Calculations on the (100) facet of O'3-sodium nickel oxide [No. 12] (7.5 Å slab) with optB88-vdW yield an average DOS within approximately ±0.2 eV of the Fermi level of 0.322 states/eV per atom. With DFT-r2SCAN, we obtain for CrNb2CN2 [Imm2] an average DOS within approximately ±0.2 eV of the Fermi level of 0.423 states/eV per atom, a spin polarization near the Fermi level of 23.26 % and a largest atomic spin magnetic moment of 2.712 μ_B.